DFT results

When a neutral tellurium vacancy defect (site 3 of 4) in Mo3VTe8 (Pmm2, orthorhombic) (pure-element reservoirs, 24-atom supercell) is calculated with rVV10, the formation energy is 2.05 eV.

We ran DFT (PBEsol) on the neutral antimony self-interstitial in Co2Sb3 (R-3c, rhombohedral) (Co-rich limit, 30-atom supercell) and found that its formation energy is 3.00 eV.

We ran PET-MAD-S 1.6 (machine-learned potential) on a neutral Re vacancy (4-fold site) in Mo2Re2S5Te3 (Pm) (48-atom cell, from the pure elements) (remark: doubtful: it includes the strain energy of another functional's geometry) and found that its formation energy is 1.16 eV.

We ran r²SCAN+rVV10 on a neutral calcium vacancy defect (site 2 of 3) in Ca6Ge2O (P2_1/c, monoclinic) (pure-element reservoirs, 36-atom supercell) and found that its formation energy is 1.62 eV.